Computed values

Within Stillinger-Weber (force field), CdZnS₂ (R3m, rhombohedral) (under biaxial strain of -3% in the (0001) plane, other dimensions fixed) is found to have an E(ε) − E(0) of 23.37 meV/atom and a ⟨σ_∥⟩ (tension positive) of -5.640 GPa. Ba2Bi2O5 (P21/c) (+2.4% biaxial strain in the (001) plane, other dimensions held) was studied in CHGNet 0.3.0 (machine-learned potential), where its E(ε) − E(0) equals 6.054 meV/atom and its ⟨σ_∥⟩ (tension positive) equals 1.951 GPa. Within rigid-ion Morse (force field), BaCaTi₂O₆ (P4/mmm, tetragonal) (uniaxial strain ∥ [001]: -2%) is found to have an E(ε) − E(0) of 2.712 meV/atom and a uniaxial stress (tension positive) of -3.691 GPa. Within r2SCAN meta-GGA, rock salt cadmium oxide (uniaxial strain ∥ [110]: +1.6%) is found to have an E(ε) − E(0) of 1.361 meV/atom and a uniaxial stress (tension positive) of 2.169 GPa.